Computed values

Crystal & Space group & Theory & K$_{0}$ [GPa] \\
\hline
Sc$_{4}$Ti$_{2}$C$_{5}$ & C2/m & DFT-r2SCAN & 146 \\